DFT results

1. Mo4P3Se in P-6m2: DFT-r2SCAN net moment 0.00 μB/atom